Computed values

crystal, symmetry, system, method, remark, result
Pb2 S1 Se1, R-3m, "bismuth-on-lead substitution, in-plane biaxial strain of +1.5%, (0001) orientation (pseudocubic {111}), 1-in-14 substitution", DFT-PBE, doubtful: it includes the strain energy of another functional's geometry, substitutional energy 0.49 eV
Ba1 Hf1 O2 S1, P4mm, "neutral interstitial hafnium, simulation box of 30 atoms", DFT (r2SCAN), -, computed largest energy gap near the Fermi level 2.873 eV; computed HOMO-LUMO energy gap ΔEHL 0.000 eV